DFT results

Task: estimate the r²SCAN+U result for Ca3VO4 (space group R-3m).
Answer: compression modulus 132 GPa

Task: estimate the r²SCAN result for Pt5SeY3 (space group Pmmn).
Answer: compression modulus 121 GPa

Task: estimate the r²SCAN+rVV10 result for BiO4Sc (space group I41md).
Answer: compression modulus 166 GPa

Task: estimate the r²SCAN result for BeBi7CuPd15 (space group P1).
Answer: compression modulus 113 GPa